- amorphous mixed oxide of indium, gallium and zinc in the atomic proportions 1:4:1, O atom (neighbours Ga at 1.80 Å (which has 4 O), Ga at 2.04 Å (5 O), In at 2.14 Å (6 O)), defect-free, quenched sample 1, 1 eV broadening, energy scale calibrated to ZnO's measured peak: r2SCAN with a full core hole (remark: such values missed their lab check; a learned potential made the glass) O K-edge XAS peak position (5th of 5 peaks) 545.1 eV
- a free-standing (001) film of 6 cation layers cut from polar orthorhombic (Pca21) ZrO2, polar axis c, 1×2 cell, with 2 × (OH⁻ added on the positive face and H⁺ added on the negative face), doped with 2 Gd for Zr and 1 O vacancy per 53 Å² cell, dopants in the outermost cation layer at the polarization's positive face: one-shot HSE06 on r2SCAN+rVV10 orbitals and geometries (remark: the same calculation in r2SCAN+rVV10 missed its lab check; includes a lasting rearrangement of the host; the doped film is only metastable with the dopants in the middle; includes a rearrangement of a face with the dopants in the middle) segregation energy relative to the film center (negative if favorable) -0.161 eV per Gd